First-principles data

NdGa<sub>2</sub>Al<sub>2</sub> (I4/mmm) was studied in r²SCAN, where its rms displacement along one axis at 298 K (Nd) equals 0.092 Å, its rms displacement along one axis at 298 K (Ga) equals 0.094 Å and its rms displacement along one axis at 298 K (Al) equals 0.098 Å.
Within r²SCAN, BeCdSi<sub>2</sub>P<sub>4</sub> (I-4) is found to have a rms displacement along one axis at 298 K (Be) of 0.094 Å, a rms displacement along one axis at 298 K (Cd) of 0.094 Å, a rms displacement along one axis at 298 K (Si) of 0.076 Å and a rms displacement along one axis at 298 K (P) of 0.078 Å.